Computed values

When the reaction O-[C3H9Si]* + CoCp(CO)2 → O-Co(CO)2* + [C3H9Si]C5H5 (CoCp(CO)2 = dicarbonyl(cyclopentadienyl)cobalt) at a full inhibitor layer of (dimethylamino)trimethylsilane (bound by SiMe3(NMe2) + H* → SiC3H9* + C2H7N; 2.8 per nm²), less one molecule per cell, on a-SiO$_{2}$ (4.1 OH/nm²) (surface cell area 1.45 nm², p = 10 Pa) is calculated with transition-state theory on HSE06-D3(BJ)//r2SCAN+rVV10 (remark: not checked against measurements; from a constrained structure, not a true saddle; one patch of a glass that a learned potential made; the slab has a lower form; with estimated vibrations), the log10 of the surface reaction rate constant relative to the adsorbed state, k in s⁻¹, T = 250 °C is -29.1.
We ran transition-state theory on rev-vdW-DF2//r2SCAN+rVV10 on the reaction HfCl4 → HfCl3* + Cl* at a full inhibitor layer of 1,2-ethanedithiol (bound by ethanedithiol + OH* → C2H5S2* + H2O; 3.3 per nm²), less one molecule per cell, on amorphous HfO2 with 6.7 OH per nm² (1.19 nm² cell, gas at 10 Pa) (remark: not checked against measurements; from a constrained structure, not a true saddle; one patch of a glass that a learned potential made; the inhibitors move aside, over an unknown barrier; the top may be a constrained point on the way into the layer; with estimated vibrations) and found that its log10 of the surface reaction rate constant relative to the adsorbed state, k in s⁻¹, T = 250 °C is 8.4.